Calculated properties

gallium zinc oxide (amorphous, 1 Ga per 2 Zn), Zn atom (bonded to 3 O; to 4 O without the defect; 2.29 Å from the defect) at an O vacancy holding one H (charge -1; as H on metal; the missing O was bonded to 4 Zn; nearest metals Zn at 1.7 Å, Zn at 2.0 Å, Zn at 2.3 Å, Zn at 2.7 Å and Zn at 3.3 Å) by r2SCAN meta-GGA (remark: such values missed their lab check; a learned potential made the glass; it may ionize in a larger cell; metals trap two of the electrons, and in HSE06 such forms are almost never as stable as charge +1; includes a lasting rearrangement of the glass) → C_Q(⁶⁷Zn) 45.6 MHz, EFG tensor asymmetry 0.82
amorphous multicomponent oxide with In, Ga and Zn cations in a mole ratio of 2:1:3, Zn atom (bonded to 4 O; 3.50 Å from the defect) at an O vacancy holding one H (charge -1; as H on metal; the missing O was bonded to 2 In and 1 Ga; nearest metals In at 1.9 Å, Ga at 1.9 Å, In at 2.4 Å, Zn at 2.6 Å and Zn at 3.3 Å) by HSE06 on r2SCAN geometries (remark: such values missed their lab check; a learned potential made the glass; it may ionize in a larger cell; metals trap two of the electrons, and in HSE06 such forms are almost never as stable as charge +1; the sign means little, as η is near 1) → C_Q(⁶⁷Zn) -23.3 MHz